Calculated properties

Compound; Space group; System; Method; Result
Ba3Sb4; Fdd2; -; r2SCAN+rVV10; "D_calc 5.38 g/cm^3; signed distance to the hull of all other phases (positive above) -1 meV per atom; cohesive energy 3.64 eV atom⁻¹"
monoclinic Hg2Ge2AsP3; C2; -; HSE06; ΔEf -0.02 eV atom⁻¹
orthorhombic lanthanum aluminum germanide (La2AlGe3); Imm2; -; r2SCAN; "D_calc 6.04 g/cm^3; signed distance to the hull of all other phases (positive above) 23 meV per atom; cohesive energy 4.61 eV atom⁻¹; D(EF) 0.40 per eV per atom"
orthorhombic barium tantalum oxide (BaTa6O16); Amm2; -; DD-RSH-CAM with spin-orbit coupling; calculated bandgap energy 4.75 eV
monoclinic bismuth manganese scandium oxide (Bi2MnScO6); C2/c; -; HSE06; ΔEf -1.93 eV atom⁻¹
tetragonal nickel arsenide (Ni8As); I4/mmm; -; r2SCAN; cell volume per atom 10.8 Å³ per atom
orthorhombic titanium tantalum silicide (TiTa3Si2); Fmm2; -; r2SCAN; net magnetization 0.00 Bohr magnetons per atom
Cu2ZnSiTe4; I-4; -; the study of doping limits (r2SCAN, against HSE06's band edges); "p-type doping limit relative to the valence band maximum -0.09 eV; n-type Fermi-level limit below EC 0.82 eV"
Zr2Zn3Ga; Fmmm; (110) surface; r2SCAN; surface energy γ 1.68 J/m^2
triclinic cesium lead oxide (Cs2PbO2); P-1; -; HSE06; "calculated minimum vertical gap between the valence and conduction bands 2.70 eV; calculated Eg (with SOC) 2.69 eV"
Ni5Pt2; C2/m; (31-1) surface; r2SCAN; electron work function 4.96 eV
tetragonal Ru3AuAl4 intermetallic; P4/mmm; -; r2SCAN; "D_calc 9.11 g/cm^3; signed distance to the hull of all other phases (positive above) 33 meV per atom; cohesive energy 5.28 eV atom⁻¹; D(EF) 0.41 per eV per atom"
tetragonal Tl2PbBi intermetallic; P4mm; (1 1 1) slab; r2SCAN; surface energy γ 0.32 J/m^2
AlSe; R3m; -; HSE06; "calculated minimum vertical gap between the valence and conduction bands 2.94 eV; calculated Eg (with SOC) 1.84 eV"
LiAsSe2; Cc; -; DD-r2SCANH with spin-orbit coupling; DD-r2SCANH minimum direct gap minus fundamental gap 0.12 eV
monoclinic C5H8O4; P21/c; -; r2SCAN+rVV10; "D_calc 1.42 g/cm^3; signed distance to the hull of all other phases (positive above) 226 meV per atom; cohesive energy 4.56 eV atom⁻¹"
monoclinic CaLaNiFeO6; Pc; -; r2SCAN; "D_calc 5.90 g/cm^3; signed distance to the hull of all other phases (positive above) -6 meV per atom; cohesive energy 5.63 eV atom⁻¹"
monoclinic calcium bismuth bromide (Ca4BiBr5); C2/m; -; r2SCAN+rVV10; bulk modulus K 22 GPa
orthorhombic calcium zirconium oxide (Ca2ZrO4); Pbam; -; HSE06; cell volume per atom 13.2 Å³ per atom
rhombohedral calcium tin iodide (CaSn2I6); R-3m; -; G0W0 with spin-orbit coupling; calculated bandgap energy 2.82 eV
Au8Sc7TiS16; R-3m; -; r2SCANh; "D_calc 5.65 g/cm^3; signed distance to the hull of all other phases (positive above) 28 meV per atom"
InGa3O6; Cm; -; r2SCAN; cell volume per atom 11.4 Å³ per atom
tetragonal gallium aluminum antimonide (GaAlSb2); I-42d; neutral v_Ga; r2SCAN+rVV10; total magnetic moment difference (cell with one vacancy minus perfect cell) 0.00 Bohr magnetons
SrIr2Al5; Immm; neutral Al vacancy; r2SCAN with the RPA's correction; Al vacancy formation energy with RPA correction 2.46 eV